Simulation summary

Task: estimate the transition-state theory on ωB97M-V//r²SCAN+rVV10 result for the reaction aniline → NHPh* + H* (by N-H scission, opening one of the surface's Si-O bonds) on SiOCH, modeled as methylated amorphous SiO2 with 2.8 Si-CH3 and 1.4 OH per nm² (surface cell area 1.45 nm², p = 10 Pa) (remark: r2SCAN+rVV10 missed its lab check on sticking probabilities; one patch of a glass that a learned potential made; the slab may have a lower form).
Answer: Arrhenius activation energy referenced to the adsorbed state at 250 °C 1.42 eV, log10 k_fwd (k_fwd in s⁻¹, adsorbed reactant) at 250 °C -1.5, common logarithm of the rate coefficient for the reverse process (per second) at 250 °C 2.1 and lg(rf / s⁻¹) per site, reverse reaction excluded, T = 250 °C -6.3